{"formula": "HgCd4Se2Te3", "sg": "R3m, rhombohedral", "xc": "SevenNet-0 (machine-learned potential)", "remark": "without LO-TO splitting", "highest optical phonon frequency at Γ [cm-1]": 165}
{"formula": "Ba3Lu2S6", "sg": "I4/mmm", "xc": "r2SCAN+D3(BJ)", "remark": "without LO-TO splitting", "highest optical phonon frequency at Γ [cm-1]": 365}
{"formula": "ZrPt2SSe5", "sg": "P3m1, trigonal", "xc": "rVV10", "remark": "without LO-TO splitting", "highest optical phonon frequency at Γ [cm-1]": 292}
{"formula": "TiNiCu2", "sg": "P4/nmm", "xc": "PBEsol", "remark": "without LO-TO splitting", "highest optical phonon frequency at Γ [cm-1]": 291}